First-principles data

formula, symmetry, system, theory, remark, result
(101) face of alpha-cristobalite SiO2 carrying 4.9 hydroxyls per square nanometre as single silanols, -, "N atom (in C6H17HfN2Se; bonded to 2 C and Hf; one of 2 alike) of the adsorbed product of the step O-Hf(NEtMe)3* + H2Se → O-Hf(NEtMe)2(SeH)* + HNEtMe (earlier: Hf(NEtMe)4 binds at O-H and loses NEtMe as HNEtMe), adsorbed at a surface density of 0.61 × 10¹⁴ per cm²", PBEsol ΔSCF on r2SCAN+rVV10 geometries, not checked against measurements; the product may have lower forms, EB(N 1s) − EB(N 1s of N bonded to 2 C and one Hf in gaseous TEMAH) 0.01 eV
an isolated pair of neutral Te and Xe atoms, -, "lowest electronic state found, classical scattering by the repulsive part of the potential, Xe striking Te at rest, by laboratory energy", scalar-relativistic r2SCAN, not checked against measurements, nuclear stopping cross-section εn at an incident energy of 203 eV 643 eV Å²; nuclear stopping cross-section εn at an incident energy of 609 eV 1200 eV Å²; nuclear stopping cross-section εn at an incident energy of 2029 eV 2210 eV Å²; nuclear stopping cross-section εn at an incident energy of 6087 eV 3500 eV Å²
As1 Ga1, #216, "C on Ga's site at the extrinsic stacking fault on (111), +1 charge state, referenced to the corresponding bulk site on the energetically favored side of the polar fault", r2SCAN (VASP), not checked against measurements; uncertain by about 0.005 eV from the potential step across the fault, "relative energy of the site in a cubic-stacked layer 1.2 Å from the fault centre towards the anion-terminated face -0.013 eV; site energy at 2.0 Å from the fault center toward the cation face (hexagonal stacking) 0.028 eV; segregation energy E_seg (negative if favourable) in locally hexagonal stacking, 4.5 Å from the fault centre on the anion-face side 0.036 eV; relative energy of the site with local cubic stacking 5.3 Å from the fault midplane on the cation-face side -0.032 eV; relative energy of the site with local cubic stacking 8.6 Å from the fault midplane on the cation-face side -0.004 eV"
wurtzite GaN doped with 16.7% La on the cation sites, -, "(0001) film, biaxial strain ε = 0%, one Ga40La8N48 quasirandom cell, lowest-lying unconstrained +P to −P path found, 48 f.u.", HSE06 on r2SCAN+rVV10 geometries, -, calculated band gap Eg (at the transition state) 2.58 eV
N_O defect in a-In-Zn-O (In/Zn = 1/1), -, where the removed O had bonds to Zn (1.95 and 2.08 Å) and In (2.07 and 2.14 Å), HISS, "a learned potential made the glass; not checked against measurements, and a related check on crystals missed; a single hole may be bound too weakly; one site in one model", correlation energy U 0.44 eV
the reaction AlFI2* → AlI2* + F* on Al/Ni-terminated NiAl(110), -, -, r2SCAN+rVV10//rev-vdW-DF2, this method puts whole depositions too far uphill; a bond is so stretched that an adsorbate may be little more than its pieces, reaction energy at infinite separation of the adsorbed species 1.02 eV
amorphous In-Ga mixed oxide with a molar In-to-Ga ratio of 3:1, -, "O atom (bonded to 2 In and 1 Ga; 3.04 Å from the defect) at an O vacancy holding one H (charge +1; as H on metal; the missing O was bonded to 1 In and 2 Ga; nearest metals Ga at 1.8 Å, Ga at 2.2 Å, In at 2.3 Å, In at 3.2 Å and Ga at 3.2 Å)", r2SCAN meta-GGA, such values missed their lab check; a learned potential made the glass, ¹⁷O NMR quadrupolar coupling parameter C_Q 5.19 MHz; electric field gradient asymmetry parameter 0.00
β-Si3N4(0001) surface with 6.0 NH2 and 6.0 NH groups per nm², -, "etch step (*N)2(*NH)SiF + H2O(g) + H2O(g) → (*N)2SiF(OH)···*NH2 + H2O(g) (H2O adding across the Si-N back bond (to *NH), with a second H2O as the proton's relay), simulation cell with a 1.50 nm² cross-section parallel to the surface", rev-vdW-DF2//r2SCAN+rVV10, not checked against measurements, coadsorption energy of the two molecules before reaction (negative = bound) -0.89 eV; ΔE (separated reactants → separated products) 0.61 eV; energy of the adsorbed product state with respect to the separated reactants 0.20 eV; E_des of the gaseous product 0.42 eV
gaseous GaH(OH2), -, name: aquahydridogallium, binary-encounter-Bethe (BEB) theory on Hartree-Fock orbitals with an ωB97M-V threshold, not checked against measurements, electron-impact ionisation rate coefficient for Maxwellian electrons at kT = 2 eV 7.9e-16 m³/s; electron-impact ionisation rate coefficient for Maxwellian electrons at kT = 3 eV 3.9e-15 m³/s; electron-impact ionisation rate coefficient for Maxwellian electrons at kT = 5 eV 1.6e-14 m³/s; electron-impact ionisation rate coefficient for Maxwellian electrons at kT = 10 eV 6.1e-14 m³/s
clean (001) surface of monoclinic HfO2, -, "ordered monolayer of the amine C12H27N (R-NH2 → RNH2*, R = dodecyl)", optB88-vdW on rev-vdW-DF2 geometries, "this kind of calculation missed its lab check; at one density or more, includes a rearrangement of the surface", packing density with the lower energy per molecule (2.53 vs. 3.79) 2.53 molecules/nm²
Rh, #225, "Cl interstitial defect (Cl_i), Cl absorbed from Cl2 gas into its preferred site, coordinated to 6 Rh", r2SCAN+rVV10 on rescaled r2SCAN geometries, "not checked against measurements; the small cell strains the interstitial, raising its energy", heat of solution without zero-point correction 5.25 eV; solution energy E_sol with r²SCAN ZPE 5.31 eV
gaseous ReBr, -, name: rhenium monobromide, B2GP-PLYP-D3(BJ)//ωB97X-D3(BJ), not checked against measurements; a ground state's spin is unsure, IE_v 7.81 eV; ionization energy (adiabatic) 7.54 eV; EA_vert 1.90 eV; adiabatic electron affinity (EA_a) 1.94 eV
"baddeleyite-type (P21/c) HfO2 with 12.5% Ta substitution and 3.12% charge-compensating vacancies, both as a share of cation sites", -, "fully relaxed, single Hf27Ta4O64 SQS", DFT (PBEsol), not checked against measurements, energy relative to the polar orthorhombic Pca2_1 phase -65.9 meV per formula unit
the Σ41 (540)[001] symmetric tilt grain boundary in fcc Cu, -, -, RPBE, the same calculation in r2SCAN missed its lab check; a lower structure may exist; may depend on the cell's size, specific grain boundary energy 0.480 J m-2
amorphous In-Ga-Zn oxide (In:Ga:Zn = 2:1:1), -, "In atom (with a share of the trapped electrons; neighbours O at 2.11, 2.12 and 2.21 Å; nearest metal Zn at 2.66 Å; 4.05 Å from the defect) at interstitial H (charge -1; as a hydroxyl; nearest metals Zn at 2.5 Å, Zn at 2.6 Å, In at 2.6 Å, In at 2.8 Å and Ga at 2.8 Å)", r2SCAN meta-GGA, "such values missed their lab check, which had only other elements; a learned potential made the glass; metals trap two of the electrons, and in HSE06 such forms are almost never as stable as charge +1; includes a lasting rearrangement of the glass; the sign means little, as η is near 1", ¹¹⁵In NMR quadrupolar coupling parameter C_Q 317 MHz; electric field gradient asymmetry parameter 0.90
H3O⁺-assisted hydrolytic cleavage of the Si–O linkage of SiF3-OGe(OH)3 (a molecular model of SiGe oxide) in water, -, "3 additional explicit H₂O, etchant at 1 mol L⁻¹, associative reaction path", ωB97M-V/C-PCM//B3LYP-D4, "this method missed its lab check; the change with temperature is unreliable; probably too high, as the hydronium must stay beside the bond", log10 of the reaction rate per bond in 1/s from the Eyring equation at 80 °C with 1 M etchant -0.9; log10 of the reaction rate per bond in 1/s from the Eyring equation at 160 °C with 1 M etchant -0.5
SiGe (F-43m) with Al on 3.7% of the Ge sites (8.7×10²⁰ cm⁻³), -, "ordered alloy, periodic array of neutral dopants, at the undoped r2SCAN lattice", r2SCAN meta-GGA, not checked against measurements, mean linear strain ε_lin if the fixed-cell constraint were released 0.104 %; linear lattice dilation per unit dopant density 1.20 Å³; calculated lattice-strain component of ΔEg upon doping 0.005 eV
Ti on Hf's site in a stack of monoclinic HfO2(010) between TiN(001) electrodes with 3.7 more O per nm², -, "N = 9.4×10¹³ cm⁻², m-HfO2 site coordinated to 6 O, 3.2 Å from the electrode's outermost plane at interface 1", DFT (PBEsol), one site in one model, "number of electrons donated to the metal gate by the defect, Bader partitioning 0.04; net Bader charge of the Ti atom 2.21 e"
Cu at the Mo(110)/TiN(111) coincidence interface with N-terminated TiN, -, "one solute atom per 0.98 nm², with TiN strained 0.2% and -2.7% to fit a 14:13 surface-cell match at 0.8° rotation", r2SCAN meta-GGA, "not checked against measurements; an idealized interface, with no sites tried inside the TiN", "minimum segregation energy over all sites, relative to a substitutional site in bulk Mo (negative if bound) -0.37 eV"
single Cs atom on freestanding 1H-WSe2 monolayer with an Se divacancy formed by removing the top and bottom Se atoms of one column, -, -, HSE06+rVV10 on r2SCAN+rVV10 geometries, not checked against measurements, activation energy for penetration of the sheet from the site where it lands 5.39 eV
an isolated pair of neutral Cu atoms, -, "lowest electronic state found, head-on collision, by centre-of-mass energy", scalar-relativistic LDA, not checked against measurements, distance of closest approach at 1 eV 1.621 angstrom; distance of closest approach at 3 eV 1.545 angstrom; distance of closest approach at 10 eV 1.395 angstrom; distance of closest approach at 30 eV 1.205 angstrom; distance of closest approach at 100 eV 0.972 angstrom; distance of closest approach at 300 eV 0.758 angstrom
"RhAl (CsCl prototype), Σ5 (310)[001] symmetric tilt GB, Mo on Rh site", -, 1 solute atom per 0.84 nm², r2SCAN meta-GGA, not checked against measurements, "change in Griffith work of interfacial separation per solute atom (Rice-Wang, negative if embrittling), solute kept at the site where cleavage finds it 1.35 eV; change in the Griffith work of interfacial separation due to the solute (solute left at the site where cleavage finds it) 0.26 J m-2; ΔE_seg,surf vs substitutional site in bulk RhAl, as-cleaved solute position, negative if bound 0.79 eV"
gas-phase reaction WH2Cp2 → WCp2 + H2, -, -, a collision-limit estimate on CCSD(T)//PBE0-D3(BJ) with Lindemann falloff, not checked against measurements; the products need a change of spin, log10 of the upper limit to the rate constant in s⁻¹ at 300 °C in 100 Pa of N2 2.0
alpha-Al2O3, #167, "pair made of an Al monovacancy and a H interstitial defect (V_Al–H_i), charge -1, spin 1/2, about C1 symmetry, nucleus: Al with 6 O at 1.85 to 1.97 Å, 3.99 Å from the atom with the most spin", DD-PBE0 on HSE06 geometries, -, ²⁷Al quadrupolar coupling constant 2.69 MHz; net spin within the atom's Voronoi cell 0.005 electrons
"Mo-substituted NbSi2(10-12) (Si-terminated, one Si → Mo, site depth 4.1 Å)", -, -, BEEF-vdW on rescaled rev-vdW-DF2 geometries, the same calculation in rev-vdW-DF2 missed its lab check on pure metals, energy to replace one silicon atom with molybdenum using the elemental solids as reservoirs 2.19 eV
Al4 W1, #8, "DFT-r2SCAN optimised structure, c0 < a0 < b0", r2SCAN meta-GGA, -, vF (Fermi-surface average) 3.55 ×10⁵ m/s
amorphous In-Ga oxide (In:Ga = 1:1), -, "O atom (bonded to 3 In and 1 Ga; 3.60 Å from the defect) at an O vacancy (charge 0; the missing O was bonded to 3 In; nearest metals In at 1.7 Å, In at 1.9 Å, In at 2.6 Å, Ga at 3.4 Å and Ga at 3.5 Å)", r2SCAN meta-GGA, not checked against measurements; a learned potential made the glass; with the core hole its sign may differ, O 1s XPS binding energy shift (initial-state approximation) referenced to the mean of all O sites in the defect-free film -0.01 eV; initial-state ΔBE(O 1s) vs. the same atom without the defect -0.12 eV
3C-SiC, F-43m, "Mn on Si's site, charge +1, 2 unpaired electrons, no free-carrier scattering, 1e20 defects/cm³", r2SCAN + T-matrix and Boltzmann transport, this method missed its lab check on dopants that give free carriers; the defect's scattering is probably a little low; leaves out scattering by the defect's spin or reorientation; may not be converged in the phonon mesh, κph at T = 200 K 436 W m-1 K-1; κph at T = 400 K 210 W m-1 K-1; κph at T = 600 K 144 W m-1 K-1
ScI2* + H* → ScI* + HI* step on the (111) surface of Al3Sc with mixed Al/Sc termination, -, -, harmonic transition-state theory on rev-vdW-DF2, "this method missed its lab check on barriers; no saddle, and the path may rise further", "log10 of the forward rate coefficient in s⁻¹ per surface site at 200 °C, for unit coverages of the reactants -13.8; log10 of the forward rate coefficient in s⁻¹ per surface site at 300 °C, for unit coverages of the reactants -8.8; log10 of the forward rate coefficient in s⁻¹ per surface site at 400 °C, for unit coverages of the reactants -5.3"
Si-I, -, "pair made of substitutional Au and a H interstitial defect (Au_Si–H_i), charge +1, C1 symmetry, atom: the defect's H, with 1 Si and 1 Au as neighbours", r2SCAN meta-GGA, a nearby empty level may soften the modes too much, largest principal self-force constant with all other atoms frozen 8.43 eV/Å²; intermediate principal value of the onsite force-constant tensor Φii (all other atoms clamped) 4.79 eV/Å²; on-site force constant along the softest direction (all other atoms fixed) 0.58 eV/Å²
amorphous InGaZnO4 cooled from the melt at 3 K/ps, -, "O atom (bonded to 1 In, 2 Ga and 1 Zn; 3.74 Å from the defect) at an O vacancy holding one H (charge -1; as H on metal; the missing O was bonded to 3 In; nearest metals In at 1.6 Å, In at 2.1 Å, In at 2.2 Å, Ga at 2.9 Å and Ga at 3.5 Å)", HSE06 on r2SCAN geometries, "such values missed their lab check; a learned potential made the glass; metals trap two of the electrons, and in HSE06 such forms are almost never as stable as charge +1", ¹⁷O NMR quadrupolar coupling parameter C_Q -2.19 MHz
bare molybdenum(110), -, "MoOCl4 adsorbed on a full inhibitor layer of (dimethylamino)trimethylsilane (bound by SiMe3(NMe2) → SiC5H14N* + ½ H2; 2.0 per nm²), less one molecule per cell,, cell footprint 1.54 nm²", transition-state theory on rev-vdW-DF2//r2SCAN+rVV10, not checked against measurements; with estimated vibrations, Arrhenius Ea for molecular desorption at 400 °C 6.43 eV; decadic logarithm of the molecular desorption rate constant in s⁻¹ at 250 °C -44.4; decadic logarithm of the molecular desorption rate constant in s⁻¹ at 400 °C -30.6; decadic logarithm of the molecular desorption rate constant in s⁻¹ at 550 °C -21.8